First-principles data

| formula | space group | case | theory | result |
|---|---|---|---|---|
| D03 Cu3Al | - | point defect Ru_Cu (next to 4 Al and 4 Cu), 1 in every 24 substituted | PET-OMat-S (machine-learned potential) | energy of substitution 0.06 eV |
| NbPd14Au | No. 123 | neutral point defect v_Pd (site 2 of 5), 32-atom host supercell, chemical potentials taken from the elemental phases | r2SCAN+SOC | formation energy 1.19 eV |
| FeOBr | No. 13 | neutral point defect Br_i, simulation box of 24 atoms | r2SCANh | highest spin moment of any atom 3.966 Bohr magnetons |
| WFeIr2 | I4/mmm | (100) surface, 7.7 Å film | PBEsol | WF 5.02 eV |